According to PW91, B20 CoSi(001) surface in P2_13 (6.6 Å film) (remark: doubtful: it includes the strain energy of another functional's geometry) has a surface formation energy of 1.79 J/m².
According to PBEsol, NaCl-type HfC(001) surface (13.8 Å film) has a surface formation energy of 1.97 J/m². When HfC (phase not stated) is measured, the mean surface energy is 2.13 J/m² (1723 K, multiphase equilibrium).
According to LDA, monoclinic ZnMgO2(010) surface in Cm (6.6 Å film) has a surface formation energy of 1.62 J/m².
At the PBE level, cubic SnS2(001) surface in Fd-3m (10.4 Å film) (remark: doubtful: it includes the strain energy of another functional's geometry) shows a surface formation energy of 0.28 J/m².